## TlAlPSb (space group Pmm2, No. 25)
PBEsol results
volume: 28.1 Å3/atom

## Ta₃Al (space group Cmcm, No. 63)
r2SCAN results
volume: 17.4 Å3/atom